Calculated properties

[DFT-r2SCAN] V4Ni2P3 (Amm2): near-Fermi-level density of states (DOS, window half-width ≈ 0.2 eV) = 0.726 states/eV per atom, arithmetic mean of the Voigt and Reuss shear moduli = 106.7 GPa, VRH Young's modulus = 276.4 GPa, Poisson's ratio (Voigt–Reuss–Hill average) = 0.296, polycrystalline longitudinal sound velocity = 7.541 km/s, shear sound speed (polycrystalline) = 4.061 km/s
[DFT (LDA)] LiIrSn4 (Fmmm), Cu substitutional on Li, sublattice concentration 1/4 (remark: doubtful: it includes the strain energy of another functional's geometry): substitution energy E_sub = 1.40 eV
[DFT-r2SCAN] Fe4Pt (I4/m), Zn substitutional on Pt, sublattice concentration 1/5: substitution energy E_sub = 0.76 eV
[DFT-HSE06] MnPdTe (R3m), V substituting for Mn, 1 in 8: M_tot per cell = 2.037 Bohr magnetons, largest single-site spin moment (m_max) = 4.538 Bohr magnetons
[DFT-HSE06] PtPd3Ga4 (R3), In substitutional on Pd, sublattice concentration 1/12: near-Fermi-level density of states (DOS, window half-width ≈ 0.4 eV) = 0.150 states/eV per atom
[HSE06+D3(BJ)] platinum disulphide (PtS2) (P6_3mc), nanosheet, 4L (remark: doubtful): IP = 6.47 eV
[DFT-HSE06] Ca3IrIn3Ge2(10-10) (P-62m), 6.3 Å thin film: near-Fermi-level density of states (DOS, window half-width ≈ 0.2 eV) = 0.573 states/eV per atom
[BLYP] SrAl2Te4 (P4/nbm) (remark: doubtful: it includes the strain energy of another functional's geometry): formation enthalpy = -0.96 eV atom⁻¹
[PET-OMat-S (machine-learned potential)] TiNb5Co6 (Immm): volume = 14.1 A^3/atom
[DFT-HSE06] Ta3NbNi16Al4 (P-43m): near-Fermi-level density of states (DOS, window half-width ≈ 0.4 eV) = 0.567 states/eV per atom
[DFT-r2SCAN] Zr6AlC4 (P21/m), Pb substituting for Al, 1 in 4: substitution energy E_sub = 0.14 eV
[r2SCAN+rVV10+SOC] Hf6CN5(010) (Cmmm), 6.8 Å thin film (remark: doubtful): electron work function = 2.17 eV
[DFT-PBEsol] Sr6TiO8 (Fm-3m): lattice parameter a = 9.954 Å
[DFT-r2SCAN] fluorite-type PtIn2(311), 3.8 Å thin film: mean nearest-neighbour (NN) spacing = 2.612 Å, distance between the top and bottom atomic planes of the slab = 3.266 Å, smallest interatomic separation = 2.600 Å
[SOGGA] Ga7Al3(110) (C2/m), 15.3 Å thin film: near-Fermi-level density of states (DOS, window half-width ≈ 0.2 eV) = 0.406 states/eV per atom
[HSEsol] strontium polonide (SrPo) (Fm-3m), (110) surface, 11.9 Å thin film: IP = 4.33 eV
[SCAN+rVV10] ZrV2O7 (Pa-3), Fe substituting for Zr, 1 in 4 (remark: doubtful): calculated largest E_g near the Fermi energy = 0.772 eV [expt.: undoped ZrV2O7 (Pa-3): optical gap 2.05 eV (ceramic, 298 K, UV-vis absorption)]
[DFT-r2SCAN] YPtAg2 (I4/mmm), neutral Pt on the Y site, 36-atom host supercell: near-Fermi-level density of states (DOS, window half-width ≈ 0.4 eV) = 0.368 states/eV per atom
[DFT-PBEsol] Ba2SrAlO (P4/mmm): stiffness matrix element C33 = 67.70 GPa, stiffness matrix element C44 = 25.25 GPa, Poisson's ratio (Voigt–Reuss–Hill average) = 0.258, polycrystalline longitudinal sound velocity = 3.865 km/s, shear sound speed (polycrystalline) = 2.208 km/s, Θ_D (elastic) = 235.9 K
[DFT-HSE06] FrAlGe (P4/nmm), (101) surface, 7.9 Å film: electron work function = 1.78 eV
[PBEsol+DMFT] CsVI3 (P63/mmc) (remark: not the ground state): maximum PM-phase persistent d-shell moment = 3.004 Bohr magnetons, largest instantaneous d-shell magnetic moment = 3.090 Bohr magnetons
[DFT-PBEsol] HfZrAu2 (P4mm), neutral O at an interstitial site, 32-atom host supercell: near-Fermi-level density of states (DOS, window half-width ≈ 0.4 eV) = 0.484 states/eV per atom
[DFT-r2SCAN] MgZnO2 (Pna21), (100) surface, 14.1 Å film: electron affinity (EA) = 3.29 eV
[DFT-PBEsol] ZrRhGe(010) (Pnma), 4.0 Å thin film: γ_surf = 2.11 J/m2